Simulation summary

compound & space group & theory & calculated band gap E$_{g}$ [eV] & experiment \\
\hline
Mn1 O2 Se2 Y2 & C2/m, #12 & HSE & 2.84 & - \\
K1 Mo1 Na1 S4 & P2$_{1}$/m, #11 & HSE & 2.08 & - \\
Ca1 Fe3 O13 P3 & P2$_{1}$/m, #11 & HSE & 3.34 & - \\
Cs4AuH2Cl & P2/m & r2SCAN+rVV10 & 2.42 & - \\
C$_{6}$H$_{16}$BrN & P2$_{1}$, #4 & HSE & 6.49 & - \\
Rb2PtO2 & I4/mmm & HSE & 2.87 & - \\
Br1 Cl4 Li1 Pb2 & C2/m, #12 & HSE & 4.07 & - \\
Mg2MnO3 & Immm & HSE & 3.80 & - \\
Ba1 Bi1 Sn1 & Cmcm, #63 & r2SCAN+rVV10 & 0.00 & - \\
C$_{11}$H$_{20}$N$_{2}$O$_{3}$ & P1, #1 & HSE & 6.37 & - \\
Cu2 Mg1 Se4 Ti1 & I-42m, #121 & HSE & 1.74 & - \\
Ba1 Ir1 Sb1 & P2$_{1}$3, #198 & r2SCAN+rVV10 & 0.00 & - \\
HfO$_{2}$ (hafnium(IV) oxide) & P4$_{2}$/nmc, #137 & GW (G₀W₀@r2SCAN) & 6.80 & HfO2 (monoclinic, P21/c): band gap = 6.0 eV (approximate) \\
Ba2CoPdN & P4/mmm & r²SCAN & 0.00 & - \\
Ac2 F1 N1 O1 & P3m1, #156 & HSE & 2.96 & - \\
C$_{16}$H$_{19}$BrO$_{3}$S & P-1, #2 & HSE & 4.20 & - \\
Br3 Sc2 & C2/m, #12 & HSE & 1.09 & - \\
C$_{49}$H$_{26}$ & P1, #1 & r2SCAN+rVV10 & 1.47 & - \\
K1 O5 V1 Zr1 & C2/c, #15 & HSE & 4.00 & - \\
Ge1 Ru1 S1 & Pmn2$_{1}$, #31 & HSE & 1.34 & - \\
SrCaMgBr6 & P-31c & HSE & 5.55 & - \\
K5 Se5 U1 & C2/m, #12 & HSE & 2.02 & - \\
LuNiH4 & Cmcm & HSE & 0.00 & - \\
Br5 Rb6 & C2/m, #12 & r2SCAN+rVV10 & 0.00 & - \\